Simulation summary

Cs2NaAsCl6 (Fm-3m) by MACE-MPA-0 (machine-learned potential) -> formation energy -1.6 eV/atom
ScGaN2 (C2/m) by r2SCAN+SOC -> formation energy -1.1 eV/atom
SnCu2Au3 (R32) by PBEsol -> formation energy 0.1 eV/atom
SnGe6Si (P3m1) by PBEsol -> formation energy 0.1 eV/atom